At the r2SCAN level, orthorhombic TiOF (space group Pmn21) shows a ρ_calc of 3.96 g/cm3, a decomposition energy (negative if stable) of 34 meV/atom and a cohesive energy E_c of 6.15 eV/atom. Measurements on TiOF (rutile, P42/mnm) find a density of 4.22 g/cm³ (X-ray density, X-ray cell).